Computed values

Hf2Ni3Si [P63/mmc] / r2SCAN meta-GGA (remark: +1.33 eV and +0.94 eV on other faces) / r²SCAN relative adsorption energy ΔΔE_ads(COOH − HCOO): 1.196 eV